Computed values

[DFT (LDA)] K4ICl3 (Pm-3m): relative permittivity εr (electronic contribution, averaged over directions) = 2.646, static refractive index n(0) averaged over directions = 1.627, birefringence (ne − no) = 0.000
[DFT-PBEsol] HfTiNi2Si2 (P-4m2) (remark: doubtful): relative permittivity εr (electronic contribution, averaged over directions) = 20.72, static refractive index n(0) averaged over directions = 4.552